DFT results

Task: estimate the PBEsol result for monoclinic NiSc5 in C2/m, no. 12 (at 4 GPa).
Answer: volume 19.7 Å³/atom

Task: estimate the PBEsol result for CsO2I in C2/c.
Answer: mean distance from the Cs site to its 6 nearest neighbours 3.137 Å